Ag₅CuV₂O₈ (P1) was studied in r2SCAN meta-GGA, where its density equals 6.23 g/cm³, its energy above competing phases equals 18 meV/atom and its cohesive energy equals 4.43 eV/atom.
Within r²SCAN+rVV10, RuIn15Sb16 (I-4m2) is found to have an energy of formation of -0.14 eV/atom.
Within r²SCAN+rVV10, Ag₂PbMgS₄ (I4̄) is found to have an energy of formation of -0.51 eV/atom.
BeAl₂SiN₄ (Pna2₁) was studied in r2SCAN meta-GGA, where its volume equals 9.4 Å³/atom.